optB88-vdW run on hexagonal MgRhZn (P-62m) (remark: doubtful: it includes the strain energy of another functional's geometry) finished: ΔE_f = -0.3 eV atom⁻¹
PBEsol run on Ru4RhAl5 (P4/m) finished: lowest q = 0 optical phonon frequency ν_opt (minus sign if imaginary) = 135.3 cm^-1, ρ_ph(300 K) in the ab plane = 10.78 μΩ cm, ρ_ph(300 K) along c = 7.338 μΩ cm, electron-phonon coupling strength λ = 0.302, electronic mean free path at T = 300 K = 9.778 nm
GAM run on tetragonal Sc3MgGa2 (P4/mmm), on the lattice of Sc3ZnGa2 finished: density of electronic states g(E) within roughly 0.2 eV on either side of the Fermi level = 0.603 states/eV per atom
LDA (VWN) run on hexagonal ZnMoN2 (P63/mmc) finished: calculated minimum direct energy gap = 1.517 eV
HSE06 run on monoclinic Ga2CrN3 (C2/m) finished: conduction-band effective mass = 0.36 m_0
HISS run on hexagonal ordered W0.75Mo0.25C (P-6m2) finished: calculated energy band gap = 0.0 eV
MACE-MPA-0 (machine-learned potential) run on orthorhombic RuCoAl2 (Cmmm) finished: atomic volume = 13 Å³/atom
PBEsol run on FePd2Cu (P4/mmm), -1.5% uniaxial strain along [001] finished: density of electronic states g(E) within roughly 0.2 eV on either side of the Fermi level = 0.684 states/eV per atom, average band velocity magnitude at E_F = 4.347 10⁵ m/s, DOS spin polarization near E_F = -54.26 %, maximum local spin moment = 3.023 μ_B, strain energy = 0.722 meV per atom, σ_uniaxial (tensile > 0) = -0.991 GPa
HSEsol run on monoclinic LiLa2RuO6 (C2/m) (remark: not the ground state) finished: net magnetization = 0.3 μB/atom
PET-OMAD-S (machine-learned potential) run on trigonal Y2HfAs3 (P-3m1) (remark: without LO-TO splitting) finished: ω_max(Γ) = 223 cm^-1
AM05 run on rhombohedral TaO (R-3m) (remark: without LO-TO splitting) finished: ω_max(Γ) = 322 cm^-1
AM05 run on Ti2WSi2 (P4/mbm) finished: atomic volume = 14 Å³/atom
r2SCAN run on orthorhombic ordered GaP0.25As0.75 (Amm2) finished: density = 5.023 g/cc, mean nearest-neighbour distance = 2.409 angstrom, lattice constant a = 3.970 angstrom, b = 7.938 angstrom, cell length c = 11.22 angstrom, avg. NN distance at the Ga site (4 neighbors) = 2.430 angstrom
GFN1-xTB (tight binding) run on GaAl3As2PSb (Pm), +1% biaxial strain in the (001) plane (remark: without LO-TO splitting) finished: ω_max(Γ) = 399 cm^-1
vdW-DF2 run on monoclinic Cs2K2Cd4AsP3 (Cm) (remark: doubtful: it includes the strain energy of another functional's geometry) finished: ΔE_f = -0.5 eV atom⁻¹
SCAN+rVV10 run on cubic MgHfAu2 (Fm-3m), on the lattice of MgHfPd2 finished: density of electronic states g(E) within roughly 0.2 eV on either side of the Fermi level = 0.424 states/eV per atom, average band velocity magnitude at E_F = 7.489 10⁵ m/s